First-principles data

1. adsorbate-free Si(001)-(2x1), band of the wag of GeH2 bonded to Ge (mixed with the wag of H bonded to Ge and Si; the higher in wavenumber of 2 such; one mode per cell) at the reacting site after the step Ge2H6(g) → Ge2H5* + H* (at the two atoms of one dimer (bare Si and bare Ge)), 2.4 nm² supercell: rev-vdW-DF2 (remark: not checked against measurements; the product may have lower forms) IR intensity per cell from the dynamic dipole normal to the surface 19 km/mol
2. amorphous In-Ga-Zn-O (In:Ga:Zn = 10:1:1), O atom (bonded to 2 In and 1 Zn; 3.71 Å from the defect) at an O vacancy (charge +2; the missing O was bonded to 4 In; nearest metals In at 2.0 Å, In at 2.2 Å, In at 2.3 Å, In at 2.3 Å and Ga at 3.4 Å): LAK on r²SCAN geometries (remark: such values missed their lab check; a learned potential made the glass) NQCC C_Q for ¹⁷O 5.67 MHz
3. formation of NiCl* and Cl* from NiCl₂* on the Ni/Si-terminated NiSi(111) slab with H preadsorbed at an areal density of 2.6 nm⁻², 1.16 nm² surface supercell: harmonic transition-state theory on optB88-vdW//rev-vdW-DF2 (remark: the same calculation in rev-vdW-DF2 missed its lab check on clean surfaces' barriers; the layer rearranges into a higher form than its reference, and a lower one may exist; it may split as it lands) decadic logarithm of the forward rate coefficient in s⁻¹ at 200 °C 7.1, decadic logarithm of the forward rate coefficient in s⁻¹ at 300 °C 8.1, decadic logarithm of the forward rate coefficient in s⁻¹ at 400 °C 8.8
4. a Ge vacancy near the interface of SiO2 on Si0.75Ge0.25(110) strained to Si, 6.5 Å into the Si0.75Ge0.25 from interface 2, at a site bonded to 1 Ge + 3 Si, Fermi level at the VBM of Si0.75Ge0.25, against Ge: HISS (remark: one site in one model; includes a wider rearrangement of the stack; not checked against measurements) defect formation energy in charge state 0 3.89 eV, defect formation energy in charge state -1 4.59 eV, defect formation energy in charge state -2 5.71 eV
5. diffusion of the pair of substitutional Cl and a vacancy on Si sites along the coherent interface of C54 TiSi2(001) with O-terminated α-quartz SiO2(0001), matched at 1:1 surface cells, rotated by 0.1°, SiO2 strained by -2.9% and -3.4%, with a the shortest axis and c the longest: DFT-PBEsol (remark: the same calculation in r2SCAN missed its lab check; an idealized interface) barrier height for diffusive migration along [110] 2.38 eV, E_a for in-plane migration perpendicular to [110] 2.38 eV, migration barrier along the easiest direction, referenced to bulk 1.19 eV, migration barrier in the easiest direction minus the bulk's, plus the segregation energy -2.28 eV
6. gaseous MgCp(CF3), name: (cyclopentadienyl)(trifluoromethyl)magnesium: ωB97X-D3(BJ) zero-point energy correction 2.657 eV
7. Ru (ruthenium) [Fm3̄m, #225], relaxed (111)[112̄] shear, constant hydrostatic P = 8 GPa, stress and strain measured from the pressurized state: DFT-r2SCAN minimum eigenvalue of the acoustic tensor at 7% shear strain 139.2 GPa
8. intermediate of the gas-phase protolysis Ru(CH3)Cp(CO)2 + CH3OH → Ru(CH3O)Cp(CO)2 + CH4, singlet, in which the incoming O or N is bound to a CO's carbon: ωB97X-D3(BJ) Ru-C bond length (bond that breaks during the reaction) 2.57 Å, MBO of the Ru–C bond that breaks in the reaction 0.25, H-O bond length (bond that breaks during the reaction) 2.93 Å, MBO of the H–O bond that breaks in the reaction 0.00, Ru–O distance (bond formed in the reaction) 2.88 Å, Mayer bond order of the Ru–O bond formed in the reaction 0.00
9. hafnon (hafnium silicate), point defect Fe_Si: DD-RSH-CAM (remark: a further charge may be stable; this method missed its lab check) highest stable charge q 2 e
10. gas-phase dissociative ionization e⁻ + Ta(NMe2)4 → Ta(NMe2)3 + NMe2⁺ (rearranged) + 2 e⁻: PBE0-D3(BJ)//ωB97X-D3(BJ) (remark: not checked against measurements) thermodynamic threshold energy at 0 K 9.49 eV
11. gaseous WCl5(AsH3), name: (arsine)pentachlorotungsten: binary-encounter-Bethe (BEB) theory on G0W0 levels//ωB97X-D3(BJ) (remark: not checked against measurements) total EI cross section (70 eV) 28.0 Å², total EI cross section (100 eV) 26.6 Å², total EI cross section (200 eV) 20.3 Å², total EI cross section (500 eV) 11.5 Å², total EI cross section (1000 eV) 6.88 Å²
12. monoclinic hafnium oxide [P2₁/c, #14], S_O-W_Hf pair, charge 0, spin 1, on the O site with 3 Hf at a mean 2.08 Å, about C1 symmetry, nucleus: S with 1 W at 2.28 Å and 2 Hf at 2.39 to 2.53 Å, part of the defect, 2.28 Å from the atom with the most spin: DFT-HSE06 (remark: the isotropic part lacks core polarization) smallest-magnitude principal value of the ³³S hyperfine tensor -3.59 MHz, ³³S principal hyperfine coupling constant of intermediate magnitude -4.50 MHz, largest-magnitude principal component of A(³³S) -8.40 MHz
13. amorphous In-Ga oxide (In:Ga = 1:2), Ga atom (neighbours O at 1.83, 1.84, 1.85 and 1.89 Å; nearest metal Ga at 3.03 Å; 5.36 Å from the defect) at an O vacancy holding one H (charge 0; as H on metal; the missing O was bonded to 1 In and 3 Ga; nearest metals Ga at 1.4 Å, Ga at 2.2 Å, In at 2.3 Å, Ga at 2.7 Å and Ga at 3.3 Å): LAK on r²SCAN geometries (remark: not checked against measurements; a learned potential made the glass; it may ionize in a larger cell; the isotropic part lacks core polarization; this form is never the stable one in HSE06) isotropic average Tr(A)/3 of the ⁶⁹Ga hyperfine tensor 106 MHz, principal value of A(⁶⁹Ga) with the smallest magnitude 102 MHz, ⁶⁹Ga hyperfine tensor eigenvalue of second-largest magnitude 102 MHz, ⁶⁹Ga HFC tensor principal value of greatest magnitude 112 MHz
14. GaN (gallium nitride), Cd_Ga-Zn_Ga pair, charge 0, spin 1, about C1 symmetry, nucleus: Ga with 4 N at 1.90 to 1.95 Å, 3.36 Å from the atom with the most spin: PBEsol on HSE06 geometries ⁶⁹Ga quadrupole coupling constant 11.7 MHz, Voronoi atomic spin population ρ 0.001 electrons
15. gaseous CrO2(NMe2)2, name: bis(dimethylamido)dioxochromium: G0W0@ωB97X-D3(BJ)//ωB97X-D3(BJ) (remark: not checked against measurements) binding energy of the occupied level numbered 13 from the HOMO, degenerate sets counted once 14.2 eV, binding energy of the occupied level numbered 14 from the HOMO, degenerate sets counted once 15.6 eV, binding energy of the occupied level numbered 15 from the HOMO, degenerate sets counted once 15.8 eV, binding energy of the occupied level numbered 16 from the HOMO, degenerate sets counted once 16.1 eV, binding energy of the occupied level numbered 17 from the HOMO, degenerate sets counted once 16.3 eV, binding energy of the occupied level numbered 18 from the HOMO, degenerate sets counted once 20.4 eV
16. Mo(PhEt)2 adsorbed on Mo(321) precovered with 9.0 NH per nm², 1.67 nm² cell, PhEt: ethylbenzene: rev-vdW-DF2 (remark: this method missed its lab check on clean surfaces; an adsorbate's ring lies on the surface, and has nearly left its metal; the search may have missed a lower arrangement of the layer; it binds differently on the clean surface) change in adsorption energy relative to the clean surface (positive = weaker binding) 5.06 eV